DFT results

DFT-PBEsol gives a substitutional La impurity at the Sr site in Sr<sub>3</sub>MoO<sub>6</sub> (R-3, #148) (1 in 12) a ΔE<sub>sub</sub> of -0.88 eV. DFT-PBEsol gives Cu substituting for Mg in MgTiZn (P4/nmm) (1 in 8) a ΔE<sub>sub</sub> of 0.14 eV. DFT (r2SCAN) predicts that a substitutional Mo impurity at the Nb site in TiNbCN (I4<sub>1</sub>md, #109) (1 in 8) has a ΔE<sub>sub</sub> of 1.66 eV. DFT (r2SCAN) predicts that a substitutional Al impurity at the Sn site in Zr<sub>3</sub>SnN (Cmcm, #63) (1 in 6) has a ΔE<sub>sub</sub> of 0.17 eV. r2SCAN+SOC gives Bi substituting for Sn in Zr5BSn3 (P63/mcm) (1 in 12) (remark: doubtful: it includes the strain energy of another functional's geometry) a ΔE<sub>sub</sub> of 0.40 eV. r2SCAN+rVV10 gives a substitutional Bi impurity at the Pd site in CsCl-type PdAl (1 in 16) (remark: doubtful) a ΔE<sub>sub</sub> of 4.37 eV. DFT (r2SCAN) predicts that B substituting for C (next to 3 Ti and 3 V) in Ti5V3C2N2 (Cm) (1 in 4) has a ΔE<sub>sub</sub> of 1.04 eV. MACE-MPA-0 (machine-learned potential) predicts that a substitutional Al impurity at the Si site in Cu<sub>2</sub>SiO<sub>3</sub> (Cmc2<sub>1</sub>, #36) (1 in 6) (remark: doubtful: it relaxed to a cell whose proportions differ from the given one's by over 8%) has a ΔE<sub>sub</sub> of -0.13 eV.